DFT results

HSE06 on r²SCAN geometries predicts that an O atom (bonded to 3 Ga; 2.73 Å from the defect) at an O vacancy holding two H (charge +2; as one H on metal and a hydroxyl; the missing O was bonded to 1 In and 2 Ga; nearest metals Ga at 1.7 Å, In at 2.2 Å, Ga at 2.5 Å, Zn at 3.0 Å and Ga at 3.5 Å) in low-density amorphous InGaZnO4 (5.53 g/cm³) (remark: such values missed their lab check; a learned potential made the glass) has a ¹⁷O quadrupolar coupling constant C_Q of 5.08 MHz.